| crystal | symmetry | case | theory | electron mass in HSE06 without spin-orbit coupling, in the lightest direction [mₑ] | electron mass in HSE06 without spin-orbit coupling, in the heaviest direction [mₑ] | assured density-of-states mass of the electrons in HSE06 without spin-orbit coupling [mₑ] | complexity factor of the electrons in HSE06 without spin-orbit coupling | assured complexity factor of the electrons in HSE06 without spin-orbit coupling | least vertical distance from the electrons' band to the next, near its edge, in HSE06 without spin-orbit coupling [eV] |
|---|---|---|---|---|---|---|---|---|---|
| monoclinic Cu24SbP7Se16S16 | Cm, monoclinic | carriers: electrons | hybrid DFT (HSE06) | 0.77 | 3.67 | 0.81 | 0.60 | 0.60 | 0.32 |
| rhombohedral ordered Hg0.5Cd0.5Te0.5S0.5 | R3m, rhombohedral | carriers: electrons | hybrid DFT (HSE06) | 0.06 | 0.11 | 0.07 | 0.90 | 0.90 | 1.86 |